DFT (LDA) predicts that Ta3VNi2 [Fmm2] (remark: doubtful: it includes the strain energy of another functional's geometry) has an E_form of -0.2 eV/atom. DFT-r2SCAN predicts that NaLaSi2O6 [P4/mmm] has a volume of 10 Å³/atom. DFT-PBEsol gives EuMg2Ge2 [I4/mmm] a volume of 22 Å³/atom. optPBE-vdW predicts that CO2 [P42/mnm] has a calculated band-gap energy of 6.4 eV. DFT-PBEsol predicts that YLuH2O2S2 [Pm] has a m_h* (harmonic average over directions) of 0.953 m₀ and a median energy of optical excitations of 6.467 eV. PET-OMat-S (machine-learned potential) predicts that Zr3SiAs [Cmcm] has a bulk modulus K of 109 GPa. DFT-r2SCAN gives ScWO4 [I41/a] a density of 7.335 g/cm^3, an avg. NN distance r_NN of 1.915 Å, a unit cell dimension a of 5.014 Å, a unit cell dimension c of 10.55 Å and an avg. NN distance at the Sc site (8 neighbors) of 2.240 Å. PBEsol+DMFT predicts that Sn2VSe5S [Cm] has a largest persistent d-electron local moment in the paramagnet of 1.189 μ_B, an instantaneous d-shell moment (maximum over sites) of 2.022 μ_B and a QP mass enhancement of 2.055.